Calculated properties

Q: What does r2SCAN meta-GGA give for Ba$_{2}$CaS$_{3}$ (Immm, orthorhombic)?
A: The cell volume per atom is 30 Å³ per atom.

Q: What does DFT-LDA give for Ga$_{2}$C (P$\bar{3}$m1, trigonal)?
A: The enthalpy of formation is 0.6 eV per atom.

Q: What does mBEEF give for TaV$_{2}$N (C2/m, monoclinic)?
A: The N(E) within ~0.2 eV of E$_{F}$ is 0.512 states/eV per atom and the average Fermi velocity is 3.365 10⁵ m/s.

Task: estimate the HSE06 hybrid DFT result for cinnabar HgTe (+3.6% [11$\bar{2}$0]/[0001] shear strain).
Answer: wavenumber of the lowest-lying optical phonon at the Brillouin zone centre (negative if imaginary) 16.32 cm-1